Within PBE, hexagonal Fe3 Ge1 Zr2 (P63/mmc) (spins alternating (0001) planes) is found to have a cell volume per atom of 15 Å^3/atom.

WMo (Cmmm) (+3% biaxial strain in the (010) plane) was studied in EAM (force field), where its cell volume per atom equals 16 Å^3/atom.

Within HSE06@PBE, tetragonal Ba1 Te3 (P-421m) is found to have a theoretical band gap Eg of 1.1 eV.

As measured, CdSnO3 (perovskite type, Pnma) has a density of 7.615 g/cm³ (X-ray cell volume). CdSnO3 (C2/m) was studied in PBEsol, where its length of lattice vector a equals 11.98 Å, its lattice parameter b equals 3.257 Å, its c-axis lattice parameter equals 7.339 Å, its theoretical density equals 6.758 g/cc, its average nearest-neighbor distance ⟨dNN⟩ equals 2.058 Å and its β (conventional cell) equals 106.7 °.

Within rev-vdW-DF2, Ta2Mo2SSe7 (P3m1) is found to have a formation energy of -0.8 eV atom⁻¹.

Within WC, hexagonal Al1 Cu2 Fe2 In1 (P-6m2) (at 5 GPa) is found to have a DOS(EF) of 1.000 states/eV per atom, a near-EF spin polarization of -64.96 % and a maximum local spin moment of 2.167 μB.

orthorhombic Bi1 Cu6 Zn1 (Pmm2) (+2% biaxial strain in the (010) plane) was studied in SevenNet-l3i5 (machine-learned potential), where its cell volume per atom equals 15 Å^3/atom.

tetragonal Ge2 Mg1 O4 Sn1 (I4mm) (at 1.5 GPa) was studied in r²SCAN0, where its theoretical minimum vertical band gap equals 2.936 eV.

monoclinic C3 O8 Ti1 (C2) was studied in mBJ (remark: doubtful), where its electron effective mass m* equals 3.76 m0.

Within MACE-MPA-0 (machine-learned potential), orthorhombic Ge1 Si1 Ti2 (Pmmm) (-1% uniaxial strain along [001]) is found to have a cell volume per atom of 15 Å^3/atom.

Within PBE, GaInAsSb (R3m) (remark: without LO-TO splitting) is found to have a highest Γ-point phonon frequency of 228 cm^-1.

Within r2SCAN, monoclinic Ge1 Pb4 Sn3 (P2) is found to have a formation energy of 0.1 eV atom⁻¹.

half-Heusler ZrCoBi (+4.5% biaxial strain in the (110) plane, other dimensions held) was studied in LDA, where its harmonic average of the effective mass of holes over crystal directions equals 0.358 m0.

Within PBEsol, trigonal Hf1 N6 Ti2 W3 (P3m1) is found to have a cell volume per atom of 10 Å^3/atom.

trigonal Pb1 S2 Se2 W1 (P3m1) was studied in PW91 (remark: doubtful: it includes the strain energy of another functional's geometry), where its formation energy equals -0.1 eV atom⁻¹.

Within PBEsol+D3(BJ), monoclinic Cl2 Se3 (P21/c) (remark: doubtful) is found to have a harmonic average of the effective mass of holes over crystal directions of 1.288 m0.